Calculated properties

When Rh adatom on free-standing monovacancy graphene (one C atom missing) is calculated with HSE06+rVV10 on r2SCAN+rVV10 geometries (remark: not checked against measurements; leaving the opening costs more), the barrier to pass through the sheet from where it lands is 4.00 eV.